SrBa2As2 (P-3m1); LDA; calculated direct gap E_g,dir: 0.427 eV
Ni4Ir3 (No. 44); r2SCAN; crystal density: 15.62 g/cc; mean NN distance: 2.502 Å; a-axis length: 2.641 Å; b-axis lattice constant: 3.632 Å; c lattice constant: 17.98 Å; average nearest-neighbor distance at the 12-coordinate Ni site: 2.580 Å
BiSnY4S2 (No. 10); r2SCAN+SOC; atomic volume: 25.9 A^3/atom
W2CrTaC3 (No. 160), at 12 GPa; PET-MAD-S 1.6 (machine-learned potential); atomic volume: 10.5 A^3/atom